An ultrathin sheet of SnGeC$_{2}$ was studied in SevenNet-0 (machine-learned potential), where its average in-plane Young's modulus Y$_{2D}$ equals 80.78 N/m.
Within PBEsol, an ultrathin sheet of B$_{2}$PN is found to have an average in-plane Young's modulus Y$_{2D}$ of 177.1 N/m.
A sheet of InGaSSe was studied in r2SCAN, where its average in-plane Young's modulus Y$_{2D}$ equals 66.95 N/m.
Within PBEsol, an ultrathin sheet of In$_{3}$Al$_{2}$GaS$_{3}$Se$_{3}$ is found to have an average in-plane Young's modulus Y$_{2D}$ of 62.79 N/m.
An ultrathin sheet of Mo$_{2}$WS$_{3}$Te$_{3}$ was studied in PBE, where its average in-plane Young's modulus Y$_{2D}$ equals 102.9 N/m.
Within PBE+D3(BJ), an ultrathin sheet of Sn$_{3}$GeC$_{4}$ is found to have an average in-plane Young's modulus Y$_{2D}$ of 107.5 N/m.
Within PET-OMat-S+D3(BJ) (machine-learned potential), an ultrathin sheet of CdPO$_{3}$ is found to have an average in-plane Young's modulus Y$_{2D}$ of 63.38 N/m.